r2SCAN+rVV10 shifted to the HSE06 gap predicts that Cs2Ag2CdCl6 [R-3m] has an absorption threshold for vertical transitions at α = 1 μm⁻¹ of 3.45 eV, a calculated energy difference ΔE (absorption onset minus band gap) of 0.19 eV, an absorption threshold for vertical transitions at α = 10 μm⁻¹ of 4.79 eV, an α<sub>direct</sub> at λ = 589 nm of 0.00 per μm and a theoretical maximum power conversion efficiency of a 0.5 μm thick solar cell from direct absorption of 1.4 %.
r2SCAN+rVV10 shifted to the HSE06 gap gives Ca<sub>2</sub>Cs<sub>3</sub>Br<sub>4</sub>Cl<sub>3</sub> [No. 71] an absorption threshold for vertical transitions at α = 1 μm⁻¹ of 6.09 eV, a calculated energy difference ΔE (absorption onset minus band gap) of 0.12 eV, an absorption threshold for vertical transitions at α = 10 μm⁻¹ of 6.57 eV, an α<sub>direct</sub> at λ = 589 nm of 0.00 per μm and a theoretical maximum power conversion efficiency of a 0.5 μm thick solar cell from direct absorption of 0.0 %.
r2SCAN shifted to the HSE06 gap gives BiY<sub>3</sub>O<sub>6</sub> [No. 148] an absorption threshold for vertical transitions at α = 1 μm⁻¹ of 3.87 eV, a calculated energy difference ΔE (absorption onset minus band gap) of 0.02 eV, an absorption threshold for vertical transitions at α = 10 μm⁻¹ of 4.37 eV, an α<sub>direct</sub> at λ = 589 nm of 0.00 per μm and a theoretical maximum power conversion efficiency of a 0.5 μm thick solar cell from direct absorption of 0.1 %.
r2SCAN+rVV10 shifted to the HSE06 gap predicts that α-cesium antimony chloride [No. 164] has an absorption threshold for vertical transitions at α = 1 μm⁻¹ of 3.03 eV, a calculated energy difference ΔE (absorption onset minus band gap) of 0.14 eV, an absorption threshold for vertical transitions at α = 10 μm⁻¹ of 3.24 eV, an α<sub>direct</sub> at λ = 589 nm of 0.00 per μm and a theoretical maximum power conversion efficiency of a 0.5 μm thick solar cell from direct absorption of 4.0 %.
r2SCAN shifted to the HSE06 gap gives Np<sub>3</sub>RbCs<sub>2</sub>O<sub>12</sub> [No. 166] an absorption threshold for vertical transitions at α = 1 μm⁻¹ of 3.25 eV, a calculated energy difference ΔE (absorption onset minus band gap) of 0.48 eV, an absorption threshold for vertical transitions at α = 10 μm⁻¹ of 3.31 eV, an α<sub>direct</sub> at λ = 589 nm of 0.00 per μm and a theoretical maximum power conversion efficiency of a 0.5 μm thick solar cell from direct absorption of 3.1 %.
r2SCAN+rVV10 shifted to the HSE06 gap predicts that C16H16S2 [P21/c] has an absorption threshold for vertical transitions at α = 1 μm⁻¹ of 3.35 eV, a calculated energy difference ΔE (absorption onset minus band gap) of 0.04 eV, an absorption threshold for vertical transitions at α = 10 μm⁻¹ of 3.55 eV, an α<sub>direct</sub> at λ = 589 nm of 0.00 per μm and a theoretical maximum power conversion efficiency of a 0.5 μm thick solar cell from direct absorption of 1.9 %.
r2SCAN+rVV10 shifted to the HSE06 gap gives C<sub>6</sub>H<sub>13</sub>O<sub>3</sub>P [No. 11] an absorption threshold for vertical transitions at α = 1 μm⁻¹ of 7.96 eV, a calculated energy difference ΔE (absorption onset minus band gap) of 0.56 eV, an absorption threshold for vertical transitions at α = 10 μm⁻¹ of 8.67 eV, an α<sub>direct</sub> at λ = 589 nm of 0.00 per μm and a theoretical maximum power conversion efficiency of a 0.5 μm thick solar cell from direct absorption of 0.0 %.
r2SCAN+rVV10 shifted to the HSE06 gap gives C10H18N8S2 [C2/c] an absorption threshold for vertical transitions at α = 1 μm⁻¹ of 5.05 eV, a calculated energy difference ΔE (absorption onset minus band gap) of 0.10 eV, an absorption threshold for vertical transitions at α = 10 μm⁻¹ of 5.12 eV, an α<sub>direct</sub> at λ = 589 nm of 0.00 per μm and a theoretical maximum power conversion efficiency of a 0.5 μm thick solar cell from direct absorption of 0.0 %.